Simulation summary

Crystal & Symmetry & Theory & Result & experimental value \\
\hline
HfNI & Pmmn & r2SCAN+D4 & net magnetic moment μ 0.00 μ_B/atom & - \\
grossite (CaAl$_{4}$O$_{7}$) & - & DFT (r2SCAN) & density 2.90 g/cm3; E$_{compound}$ − E$_{competing}$ phases 2 meV/atom; atomization energy per atom 6.34 eV per atom & density = 2.91 g/cm³ (monoclinic) \\